* Gd2Rh3Ir in R-3m: DFT-r2SCAN total magnetic moment per atom 2.34 μ_B/atom
* SrW2O7 in I4/mmm: DFT-r2SCAN total magnetic moment per atom 0.00 μ_B/atom
* HgIBr in Pmn21: r²SCAN+D4 volume 37.5 Å³ per atom
* antiperovskite Mn3IrN in Pm-3m: DFT-r2SCAN crystallographic density Dx 10.15 g cm⁻³, cohesion energy 4.83 eV atom⁻¹, D(EF) 0.314 per eV per atom
* Be2ReN3 in P63/mmc: DFT-HSE06 theoretical energy band gap 1.16 eV
* Mn3AlH in P4mm: DFT-r2SCAN crystallographic density Dx 5.76 g cm⁻³, signed distance to the hull of all other phases (positive above) -44 meV atom⁻¹, cohesion energy 3.32 eV atom⁻¹, D(EF) 0.35 per eV per atom
* Rb2SnI6 in P4/mnc: DFT-HSE06 theoretical energy band gap 1.36 eV
* HfNb2O7 in R-3m: DFT-PBE heat of formation -2.90 eV atom⁻¹
* AlV(OH)6 in P1: DFT-PBEsol heat of formation -1.63 eV atom⁻¹
* NiPtAl2 in P4/mmm: DFT-r2SCAN heat of formation -0.82 eV atom⁻¹
* Hg2SO4 in P2/c: DFT-r2SCAN total magnetic moment per atom 0.00 μ_B/atom
* β1-Ni3Si, non-spin-polarized: DFT-r2SCAN heat of formation -0.44 eV atom⁻¹; vs experiment: Ni3Si (Pm-3m): formation enthalpy -149 kJ/mol, or -0.386 eV/atom (298 K)